DFT results

With PET-OMAD-S (machine-learned potential), we obtain for TiVN2 (R-3m) a volume of 8.8 Å³/atom. Calculations on YIn2Hf3C5N (#1) with PET-OMAD-S (machine-learned potential) yield a volume of 13.2 Å³/atom. With r²SCAN, we obtain for La6Sn3O2 (#139) (+2.4% biaxial strain in the (001) plane) a volume of 30.2 Å³/atom. With r²SCAN, we obtain for LiMgLa2Co2Si4 (#21) a volume of 18.3 Å³/atom. With r²SCAN, we obtain for CeFeSi2 (#63) a volume of 16.8 Å³/atom. With PET-OMAD-S (machine-learned potential), we obtain for LaAu4In3 (#123) a volume of 23.2 Å³/atom. Calculations on Li4RhAg3 (#166) with vdW-DF-C09 yield a volume of 14.0 Å³/atom. Calculations on Ag3InAl2Se6 (#24) with GGA-PBEsol yield a volume of 25.1 Å³/atom. Calculations on YScIn2N4 (#160) (+1% biaxial strain in the (0001) plane) with GGA-PBEsol yield a volume of 12.8 Å³/atom. With Stillinger-Weber (force field), we obtain for Cd4HgTe2Se3 (Cm) a volume of 30.2 Å³/atom. With HSE06, we obtain for CaNiCl6 (#148) a volume of 23.6 Å³/atom. With MACE-MPA-0 (machine-learned potential), we obtain for Ca2PtO4 (Cmmm) (at 6 GPa) a volume of 13.8 Å³/atom. With r²SCAN+D3(BJ), we obtain for Kr (#225) a volume of 46.3 Å³/atom. Calculations on Mg2PbHg4Se7 (#160) (at 2 GPa) with SG4 yield a volume of 28.2 Å³/atom. Calculations on Pb2Ti4O9F2 (C2/m) (-1% biaxial strain in the (010) plane) with r²SCAN yield a volume of 12.3 Å³/atom. With GGA-PBEsol, we obtain for CaSeO3 (#14) (+1.5% biaxial strain in the (010) plane) a volume of 14.4 Å³/atom.